Calculated properties

RPBE + harmonic transition-state theory on rescaled r2SCAN geometries and vibrations predicts that F interstitial migration in AlIr (space group Pm-3m) (remark: not checked against measurements; the real crystal is probably full of vacancies, unlike this ideal one; most of the impurity would be trapped at vacancies, so a measured diffusivity would be lower) has a log10 of the diffusion coefficient in m²/s at 100 °C of -12.1, a log10 of the diffusion coefficient in m²/s at 400 °C of -9.8, a log10 of the diffusion coefficient in m²/s at 800 °C of -8.7, an Arrhenius activation energy Ea of diffusion at 400 °C of 0.38 eV and a log10 of the diffusion pre-exponential factor D0 (m²/s) at 400 °C of -7.0.
r2SCAN + harmonic transition-state theory gives C interstitial migration in elemental ruthenium (space group P63/mmc) (direction of minimum diffusivity, lying in the (001) plane) (remark: this method missed its lab check on diffusivities) a log10 of the diffusion coefficient in m²/s at 100 °C of -27.2, a log10 of the diffusion coefficient in m²/s at 400 °C of -17.8, a log10 of the diffusion coefficient in m²/s at 800 °C of -13.4, an Arrhenius activation energy Ea of diffusion at 400 °C of 1.56 eV and a log10 of the diffusion pre-exponential factor D0 (m²/s) at 400 °C of -6.1.
r2SCAN + harmonic transition-state theory predicts that one hydrogen atom introduced into the amorphous Ta2N structure (averaged over cells, tunneling neglected) (remark: not checked against measurements; for H in metallic glasses such barriers are mostly above the measured ones; a learned potential made the glass; may be off by several orders of magnitude) has a log10 of the diffusion coefficient in m²/s at 25 °C of -21.4, a log10 of the diffusion coefficient in m²/s at 100 °C of -18.4 and a log10 of the diffusion coefficient in m²/s at 400 °C of -13.0.
PBEsol + harmonic transition-state theory on rescaled r2SCAN geometries and vibrations gives F interstitial migration in titanium disilicide (space group Cmcm) (slowest direction, parallel to [010]) (remark: not checked against measurements; most of the impurity would be trapped at vacancies, so a measured diffusivity would be lower) a log10 of the diffusion coefficient in m²/s at 100 °C of -13.3, a log10 of the diffusion coefficient in m²/s at 400 °C of -10.0, a log10 of the diffusion coefficient in m²/s at 800 °C of -8.6, an Arrhenius activation energy Ea of diffusion at 400 °C of 0.53 eV and a log10 of the diffusion pre-exponential factor D0 (m²/s) at 400 °C of -6.1.
r2SCAN+rVV10 + harmonic transition-state theory on rescaled r2SCAN geometries and vibrations gives C interstitial migration in titanium monoaluminide (space group P4/mmm) (highest-D direction, (001) in-plane) (remark: not checked against measurements; run without spin, though r2SCAN would give the crystal moments; reaching this path from the most stable site may cost more) a log10 of the diffusion coefficient in m²/s at 100 °C of -40.2, a log10 of the diffusion coefficient in m²/s at 400 °C of -24.9, a log10 of the diffusion coefficient in m²/s at 800 °C of -17.7, an Arrhenius activation energy Ea of diffusion at 400 °C of 2.56 eV and a log10 of the diffusion pre-exponential factor D0 (m²/s) at 400 °C of -5.8.
RPBE + harmonic transition-state theory on rescaled r2SCAN geometries and vibrations gives C migration by the interstitial mechanism in Ni3Si (space group Pm-3m) (remark: not checked against measurements) a log10 of the diffusion coefficient in m²/s at 100 °C of -30.9, a log10 of the diffusion coefficient in m²/s at 400 °C of -19.3, a log10 of the diffusion coefficient in m²/s at 800 °C of -13.8, an Arrhenius activation energy Ea of diffusion at 400 °C of 1.94 eV and a log10 of the diffusion pre-exponential factor D0 (m²/s) at 400 °C of -4.8.
RPBE + harmonic transition-state theory on rescaled r2SCAN geometries and vibrations predicts that H interstitial migration in zirconium boride (space group P6/mmm) (along [001], the slowest diffusion direction, tunneling neglected) (remark: not checked against measurements) has a log10 of the diffusion coefficient in m²/s at 100 °C of -20.2, a log10 of the diffusion coefficient in m²/s at 400 °C of -13.8, a log10 of the diffusion coefficient in m²/s at 800 °C of -10.9, an Arrhenius activation energy Ea of diffusion at 400 °C of 1.07 eV and a log10 of the diffusion pre-exponential factor D0 (m²/s) at 400 °C of -5.9.
r2SCAN+rVV10 + harmonic transition-state theory on rescaled r2SCAN geometries and vibrations predicts that C interstitial migration in copper (space group Fm-3m) (remark: the same calculation in r2SCAN missed its lab check on diffusivities) has a log10 of the diffusion coefficient in m²/s at 100 °C of -21.6, a log10 of the diffusion coefficient in m²/s at 400 °C of -14.5, a log10 of the diffusion coefficient in m²/s at 800 °C of -11.2, an Arrhenius activation energy Ea of diffusion at 400 °C of 1.19 eV and a log10 of the diffusion pre-exponential factor D0 (m²/s) at 400 °C of -5.6.
r2SCAN + harmonic transition-state theory gives O interstitial migration in tantalum(III) nitride (space group P-62m) (kick-out path with O replacing lattice N, fastest axis [001]) (remark: not checked against measurements; a lower path may have been missed) a log10 of the diffusion coefficient in m²/s at 100 °C of -72.4, a log10 of the diffusion coefficient in m²/s at 400 °C of -42.5, a log10 of the diffusion coefficient in m²/s at 800 °C of -28.6, an Arrhenius activation energy Ea of diffusion at 400 °C of 4.98 eV and a log10 of the diffusion pre-exponential factor D0 (m²/s) at 400 °C of -5.2.
r2SCAN+rVV10 + harmonic transition-state theory on rescaled r2SCAN geometries and vibrations predicts that O interstitial migration in tantalum heminitride (space group P-31m) (highest-D direction, (001) in-plane) (remark: not checked against measurements) has a log10 of the diffusion coefficient in m²/s at 100 °C of -24.0, a log10 of the diffusion coefficient in m²/s at 400 °C of -16.2, a log10 of the diffusion coefficient in m²/s at 800 °C of -12.6, an Arrhenius activation energy Ea of diffusion at 400 °C of 1.29 eV and a log10 of the diffusion pre-exponential factor D0 (m²/s) at 400 °C of -6.5.
PBEsol + harmonic transition-state theory on rescaled r2SCAN geometries and vibrations predicts that one oxygen atom introduced into the amorphous Ru50Ta50 structure (averaged over cells, tunneling neglected) (remark: not checked against measurements; for H in metallic glasses such barriers are mostly above the measured ones; a learned potential made the glass; may be off by several orders of magnitude) has a log10 of the diffusion coefficient in m²/s at 25 °C of -34.0, a log10 of the diffusion coefficient in m²/s at 100 °C of -28.5 and a log10 of the diffusion coefficient in m²/s at 400 °C of -18.7.
r2SCAN + harmonic transition-state theory predicts that N interstitial migration in copper dialuminide (space group I4/mcm) (direction of minimum diffusivity, lying in the (001) plane) (remark: not checked against measurements) has a log10 of the diffusion coefficient in m²/s at 100 °C of -42.5, a log10 of the diffusion coefficient in m²/s at 400 °C of -26.0, a log10 of the diffusion coefficient in m²/s at 800 °C of -18.3, an Arrhenius activation energy Ea of diffusion at 400 °C of 2.75 eV and a log10 of the diffusion pre-exponential factor D0 (m²/s) at 400 °C of -5.4.